Calculated properties

We ran MS-B86bl on the LaIr₂Al₂(100) surface (P4/nmm, No. 129) (8.5 Å film) and found that its DOS within ~0.2 eV of EF is 0.589 states/eV per atom. When the (10-10) surface of Ta2VFe3 (P63/mmc) (8.4 Å film) is calculated with DFT (r2SCAN) (remark: doubtful), the DOS within ~0.2 eV of EF is 0.964 states/eV per atom, the spin polarization near the Fermi level is -0.21 % and the maximum local spin moment is 2.622 μB. When the Au₂Al(001) surface (I4₁/amd, No. 141) (5.7 Å film) is calculated with DFT-PBEsol, the DOS within ~0.2 eV of EF is 0.417 states/eV per atom. When the La₆IrSn₂(101̄0) surface (P6̄2m, No. 189) (7.3 Å film) is calculated with DFT (r2SCAN), the DOS within ~0.2 eV of EF is 1.095 states/eV per atom. When Au₆GeBi₂ (P3̄m1, No. 164) is calculated with vdW-DF-cx, the DOS within ~0.2 eV of EF is 0.337 states/eV per atom. When Mg3RhCu2 (P4/mmm) is calculated with v2-sregTM, the DOS within ~0.2 eV of EF is 0.336 states/eV per atom. When a sheet of Zr2TaSe5Te (Cm) (1 layer) is calculated with optPBE-vdW, the DOS within ~0.2 eV of EF is 0.410 states/eV per atom. When the AgSn(110) surface (I4/m, No. 87) (15.0 Å film) is calculated with r2SCAN+D3(BJ), the DOS within ~0.2 eV of EF is 0.373 states/eV per atom. When the Hf₂Zr₂NbN₅(010) surface (Imm2, No. 44) (9.0 Å film) is calculated with hybrid DFT (HSE06), the DOS within ~0.2 eV of EF is 0.263 states/eV per atom. When the Ni₂CuAl(100) surface (I4/mmm, No. 139) (7.4 Å film) is calculated with DFT (LDA), the DOS within ~0.2 eV of EF is 0.545 states/eV per atom. We ran rVV10 on a sheet of Hf₂PSe₂ (R3̄m, No. 166) (2 layers) and found that its DOS within ~0.2 eV of EF is 0.322 states/eV per atom. We ran MS-PBEl on NbBSe (R3̄m, No. 166) and found that its DOS within ~0.2 eV of EF is 0.223 states/eV per atom. When the VW(001) surface (P4/nmm, No. 129) (12.2 Å film) is calculated with r2SCAN+SOC, the DOS within ~0.2 eV of EF is 1.092 states/eV per atom. We ran r2SCAN+SOC on the MgPd₅Ag₄(110) surface (P4/mmm, No. 123) (4.5 Å film) and found that its DOS within ~0.2 eV of EF is 0.452 states/eV per atom. We ran DFT (r2SCAN) on the Sr₂PdAg(010) surface (P2₁/m, No. 11) (6.9 Å film) and found that its DOS within ~0.2 eV of EF is 0.635 states/eV per atom. When SrPdNiGa₅ (Imm2, No. 44) is calculated with DFT-PBEsol, the DOS within ~0.2 eV of EF is 0.297 states/eV per atom.